With transition-state theory on r2SCAN+rVV10, we obtain for the reaction Ru(acac)2(CO)2 → C12H13O6Ru* + H* (by C-H scission, with the H going to the surface's N; Ru(acac)2(CO)2 = bis(acetylacetonato)dicarbonylruthenium) at a full inhibitor layer of butanethiol (bound by BuSH → C4H9S* + ½ H2; 5.6 per nm²), less one molecule per cell, on bare TiN(100) (1.78 nm² cell, gas at 10 Pa) (remark: not checked against measurements; from a constrained structure, not a true saddle; its electronic state is in doubt; the reference layer relaxed to a lower form; with estimated vibrations) a log10 A (s⁻¹), reaction from the adsorbed state, 250 °C of 9.7 and a decadic logarithm of the rate coefficient in s⁻¹ for reaction out of the adsorbed state at 250 °C of -33.9.

Calculations on the reaction [C8H18O3P]* + Mo(CO)6 → [C8H18O3P]Mo(CO)5* + CO at a full inhibitor layer of octylphosphonic acid (bound by OctPO3H2 + NH2* → PC8H18O3* + NH3; 4.3 per nm²) on non-crystalline Si$_{3}$N$_{4}$ with 4.3 surface NH$_{2}$ and 4.3 surface NH per square nanometer (1.16 nm² cell, gas at 10 Pa) with transition-state theory on rev-vdW-DF2//r2SCAN+rVV10 (remark: not checked against measurements; from a constrained structure, not a true saddle; its edge-sharing tetrahedra may be unusually reactive; one patch of a glass that a learned potential made; the slab has a lower form; with estimated vibrations) yield an Arrhenius activation energy of the surface reaction starting from the adsorbed state at 250 °C of 4.70 eV, a decadic logarithm of the rate coefficient in s⁻¹ for reaction out of the adsorbed state at 250 °C of -33.0 and a base-10 logarithm of the reactive sticking coefficient, 250 °C of -46.8.

With transition-state theory on optB88-vdW//r2SCAN+rVV10, we obtain for bis(cyclopentadienyl)ruthenium adsorbed on H-passivated Si(110) with a single H bonded to every outermost Si atom (1.25 nm² cell, gas at 10 Pa) (remark: not checked against measurements) a log10 θ$_{mol}$,eq (fractional, non-reactive) at 250 °C of -7.6.

With r2SCAN+rVV10, we obtain for the reaction Ru(chd)(CO)2* + H2 → Ru(chd)(CO)2(H2) (which leaves the surface) on amorphous MoO3 with 4.1 OH per nm² (a model of molybdenum's native oxide), carrying the product of Ru(chd)(CO)3 → Ru(chd)(CO)2* + CO (1.46 nm² cell) (remark: not checked against measurements; one patch of a glass that a learned potential made; the precursor's own reaction is doubtful) an E(separated products) − E(separated reactants) of 1.19 eV.

Calculations on the reaction Ru(PhEt)(Et-chd) → Ru(PhEt)* + Et-chd (Ru(PhEt)(Et-chd) = (1-ethyl-1,4-cyclohexadiene)(ethylbenzene)ruthenium) on amorphous SiO$_{2}$ bearing 4.1 fluorine atoms per square nanometer (1.45 nm² cell) with optB88-vdW//r2SCAN+rVV10 (remark: r2SCAN+rVV10 missed its lab check on barriers; a higher saddle may lie on the way; a lower path may exist; a structure isn't fully relaxed; an unconfirmed saddle; one patch of a glass that a learned potential made; the slab has a lower form) yield an apparent activation energy relative to the separated reactants of 0.89 eV.

Calculations on the reaction [C2H3O2]* + Ru(PhEt)(Et-chd) → [C2H3O2]Ru(PhEt)* + Et-chd (Ru(PhEt)(Et-chd) = (1-ethyl-1,4-cyclohexadiene)(ethylbenzene)ruthenium) at a full inhibitor layer of acetic acid (bound by AcOH → C2H3O2* + ½ H2; 6.7 per nm²) on clean Cu(111) surface (1.48 nm² cell, gas at 10 Pa) with transition-state theory on optB88-vdW//r2SCAN+rVV10 (remark: not checked against measurements; from a constrained structure, not a true saddle; the true top may be higher; with estimated vibrations) yield an Arrhenius activation energy of the surface reaction starting from the adsorbed state at 250 °C of 1.86 eV, a decadic logarithm of the rate coefficient in s⁻¹ for reaction out of the adsorbed state at 250 °C of -2.0 and a base-10 logarithm of the reactive sticking coefficient, 250 °C of -14.7.

Calculations on the reaction Hf(NMe2)4 → Hf(NMe2)3* + NMe2* (Hf(NMe2)4 = tetrakis(dimethylamido)hafnium) at a full inhibitor layer of aniline (bound by aniline → C6H6N* + H*; 1.7 per nm²), less one molecule per cell, on HfO$_{2}$ (amorphous, bare surface) (1.19 nm² cell, gas at 10 Pa) with transition-state theory on optB88-vdW//r2SCAN+rVV10 (remark: not checked against measurements; from a constrained structure, not a true saddle; one patch of a glass that a learned potential made; other bonds change too; the constraint may raise the top; the reference layer relaxed to a lower form; with estimated vibrations) yield a log10(net TOF / s⁻¹) at 150 °C, without competing reactions of 2.3, a log10(net TOF / s⁻¹) at 250 °C, without competing reactions of 3.9 and a log10(net TOF / s⁻¹) at 350 °C, without competing reactions of 4.0.

With r2SCAN+rVV10, we obtain for the reaction MoO2Cl2 → MoOCl2* + O* at a full inhibitor layer of aniline (bound by aniline → C6H6N* + ½ H2; 3.5 per nm²) on W(110), with half a layer of O in threefold hollows (2×1) (1.70 nm² cell) (remark: not checked against measurements) a reaction energy with the products still adsorbed, referenced to the separated reactants of -0.61 eV.

Calculations on MoO2Cl2 adsorbed on a full inhibitor layer of trimethoxy(propyl)silane (bound by Si(nPr)(OMe)3 + H* → SiC5H13O2* + CH4O; 2.0 per nm²), less one molecule per cell, on amorphous WO$_{3}$ surface bearing 4.1 OH groups per square nanometer, a model of the native oxide on W metal (1.46 nm² cell, gas at 10 Pa) with transition-state theory on HSE06-D3(BJ)//r2SCAN+rVV10 (remark: not checked against measurements; one patch of a glass that a learned potential made; with estimated vibrations) yield a log10 θ$_{mol}$,eq (fractional, non-reactive) at 400 °C of -7.4.

With transition-state theory on rev-vdW-DF2//r2SCAN+rVV10, we obtain for the reaction [C9H22NO3Si]* + Ru(tmm)(CO)3 → [C9H22NO3Si]Ru(tmm)(CO)2* + CO (Ru(tmm)(CO)3 = tricarbonyl(trimethylenemethane)ruthenium) at a full inhibitor layer of (3-aminopropyl)triethoxysilane (bound by APTES → SiC9H22NO3* + ½ H2; 1.3 per nm²) on clean Ru(0001) surface (1.57 nm² cell, gas at 10 Pa) (remark: not checked against measurements; from a constrained structure, not a true saddle; with estimated vibrations) a decadic logarithm of the rate coefficient in s⁻¹ for reaction out of the adsorbed state at 250 °C of -9.8.

Calculations on the reaction O-H* + Mo(NtBu)2(NMe2)2 → O-Mo(NtBu)(NHtBu)(NMe2)2* (Mo(NtBu)2(NMe2)2 = bis(tert-butylimido)bis(dimethylamido)molybdenum) on wurtzite-type CoO(0001) surface with a bridging OH coverage of 5.7 nm⁻² (model of the native oxide of Co) (1.40 nm² cell, gas at 10 Pa) with transition-state theory on HSE06-D3(BJ)//r2SCAN+rVV10 (remark: r2SCAN+rVV10 missed its lab check on sticking probabilities; the product can fall back, so it assumes a further step that takes 1 s; with estimated vibrations) yield a log10(net TOF / s⁻¹) at 150 °C, without competing reactions of 0.8, a log10(net TOF / s⁻¹) at 250 °C, without competing reactions of -3.1, a log10(net TOF / s⁻¹) at 350 °C, without competing reactions of -5.7 and a log10(net TOF / s⁻¹) at 450 °C, without competing reactions of -7.6.

Calculations on the reaction MoCl5 → MoCl4* + Cl* on H/Ge(100)-(2×1) at one H per dimer atom (1.28 nm² cell, gas at 10 Pa) with transition-state theory on r2SCAN+rVV10 (remark: this method missed its lab check on sticking probabilities; a lower path may exist; an electron probably moves on adsorption; the product can fall back, so it assumes a further step that takes 1 s; with estimated vibrations) yield a log10(net TOF / s⁻¹) at 150 °C, without competing reactions of -2.6, a log10(net TOF / s⁻¹) at 250 °C, without competing reactions of -4.1, a log10(net TOF / s⁻¹) at 350 °C, without competing reactions of -5.5 and a log10(net TOF / s⁻¹) at 450 °C, without competing reactions of -6.5.

With transition-state theory on rev-vdW-DF2//r2SCAN+rVV10, we obtain for tetrakis(dimethylamido)hafnium adsorbed on a full inhibitor layer of (dimethylamino)trimethylsilane (bound by SiMe3(NMe2) + H* → SiC3H9* + C2H7N; 2.3 per nm²), less one molecule per cell, on hydroxylated rutile SnO$_{2}$(110), with 4.7 terminal OH and 4.7 bridging OH per nm² (1.29 nm² cell) (remark: not checked against measurements; sensitive to the slab's thickness; with estimated vibrations) an Arrhenius activation energy of molecular desorption at 250 °C of 0.89 eV, a 150 °C rate constant for desorption as the intact molecule, as log10(k/s⁻¹) of 8.5, a 250 °C rate constant for desorption as the intact molecule, as log10(k/s⁻¹) of 10.6 and a 350 °C rate constant for desorption as the intact molecule, as log10(k/s⁻¹) of 11.9.

With transition-state theory on optB88-vdW//r2SCAN+rVV10, we obtain for the reaction MoCl5 → MoCl4* + Cl* at a full inhibitor layer of iodoethane (bound by EtI → C2H5* + I*; 2.6 per nm²), less one molecule per cell, on clean Mo(110) surface (1.54 nm² cell, gas at 10 Pa) (remark: not checked against measurements; an upper limit; the inhibitors move aside, over an unknown barrier; with estimated vibrations) a base-10 logarithm of the reactive sticking coefficient, 400 °C of 0.0.

With HSE06-D3(BJ)//r2SCAN+rVV10, we obtain for the reaction [C6H6N]* + Ru(EtCp)2 → EtCp* + [C6H6N]Ru(EtCp) (Ru(EtCp)2 = bis(ethylcyclopentadienyl)ruthenium) at a full inhibitor layer of aniline (bound by aniline + OH* → C6H6N* + H2O; 4.9 per nm²) on hydroxylated wurtzite ZnO(0001) (5.6 bridging OH/nm²) (1.44 nm² cell) (remark: not checked against measurements; a surface atom is drawn up, over an unknown barrier; from a constrained structure, not a true saddle; the polar slab has an unscreened field) an apparent activation energy relative to the separated reactants of 5.42 eV and an activation barrier from the adsorbed state of 6.23 eV.

With transition-state theory on HSE06-D3(BJ)//r2SCAN+rVV10, we obtain for the reaction Mo(C6H6)2 → Mo(C6H6)* + C6H6 on amorphous TiO2 with 4.1 OH per nm² (1.46 nm² cell, gas at 10 Pa) (remark: r2SCAN+rVV10 missed its lab check on sticking probabilities; a lower path may exist; a spin crossing wasn't calculated; an electron probably moves on adsorption; one patch of a glass that a learned potential made; the adsorbed molecule is an ion; the saddle covers only part of the step; the saddle may be that of another motion) an Arrhenius activation energy of the surface reaction starting from the adsorbed state at 250 °C of 0.87 eV and a decadic logarithm of the rate coefficient in s⁻¹ for reaction out of the adsorbed state at 250 °C of 4.7.

Calculations on (1-ethyl-1,4-cyclohexadiene)(ethylbenzene)ruthenium adsorbed on Al$_{2}$O$_{3}$ (amorphous, bare surface) (1.11 nm² cell) with transition-state theory on HSE06-D3(BJ)//r2SCAN+rVV10 (remark: not checked against measurements; crowded by its periodic images; includes a rearrangement of the surface; one patch of a glass that a learned potential made) yield an Arrhenius activation energy of molecular desorption at 250 °C of 1.82 eV, a 150 °C rate constant for desorption as the intact molecule, as log10(k/s⁻¹) of -2.8, a 250 °C rate constant for desorption as the intact molecule, as log10(k/s⁻¹) of 1.4, a 350 °C rate constant for desorption as the intact molecule, as log10(k/s⁻¹) of 4.2 and a 450 °C rate constant for desorption as the intact molecule, as log10(k/s⁻¹) of 6.2.

With transition-state theory on r2SCAN+rVV10, we obtain for HfCl4 adsorbed on a full inhibitor layer of aniline (bound by aniline → aniline*; 1.3 per nm²) on bare Ir(111) (1.59 nm² cell, gas at 10 Pa) (remark: not checked against measurements; with estimated vibrations) a log10 θ$_{mol}$,eq (fractional, non-reactive) at 250 °C of 0.0.

Calculations on the reaction O-H* + HfCl4 → O-HfCl3* + HCl at a full inhibitor layer of butanethiol (bound by BuSH + OH* → C4H9S* + H2O; 5.8 per nm²) on hydroxylated hexagonal La2O3(0001), with 10.0 OH per nm² (1.20 nm² cell) with HSE06-D3(BJ)//r2SCAN+rVV10 (remark: not checked against measurements; a higher saddle may lie on the way; from a constrained structure, not a true saddle; other bonds change too; the slab has a lower form; the surface has many forms, and lower ones may exist) yield an apparent activation energy relative to the separated reactants of 1.45 eV, an activation barrier from the adsorbed state of 1.87 eV and a ΔE$_{TS}$ = E$_{TS}$(with inhibitor) − E$_{TS}$(without inhibitor), best site on each surface of 4.19 eV.

Calculations on the initial uptake of bis(ethylbenzene)molybdenum with no inhibitor on TiN(111) having a complete layer of O at the next N positions with H on one O in three, as against amorphous SiO$_{2}$ with 4.1 OH/nm² (precursor at 10 Pa) with transition-state theory on optB88-vdW//r2SCAN+rVV10 (no better than guessing on published processes) (remark: r2SCAN+rVV10 missed its lab check on sticking probabilities; first steps on ideal surfaces, not a film's selectivity; one patch of a glass that a learned potential made; the limits are for a further step that takes 1 s or no time; the slab has a lower form; this approach missed its lab check on selectivity; uptake on SiO2 is rough) yield a lower limit of log10 of the uptake rate on oxidised TiN over that on SiO$_{2}$ at 150 °C of -10.6, a lower limit of log10 of the uptake rate on oxidised TiN over that on SiO$_{2}$ at 250 °C of -7.6, a lower limit of log10 of the uptake rate on oxidised TiN over that on SiO$_{2}$ at 350 °C of -6.2, a log10(r$_{ox}$-TiN/r_SiO$_{2}$) upper bound (150 °C) of 3.2, a log10(r$_{ox}$-TiN/r_SiO$_{2}$) upper bound (250 °C) of -3.3 and a log10(r$_{ox}$-TiN/r_SiO$_{2}$) upper bound (350 °C) of -0.4.